{"formula": "Sn₂Si₂Ge₃C", "sg": "R3m", "xc": "PBE", "remark": "doubtful: the cell and its end members may not have kept one structure", "ΔH_mix relative to SnSiGe₂ (R3m) and SnSiC₂ (R3m) [meV/atom]": 115.4}